{"formula": "W2Ru7Co3", "sg": "Pm", "xc": "PBEsol", "⟨dNN⟩ (W site, 12-fold coordination) [Å]": 2.651}
{"formula": "WAu3Ni", "sg": "C2/c", "xc": "r²SCAN", "⟨dNN⟩ (W site, 12-fold coordination) [Å]": 2.796}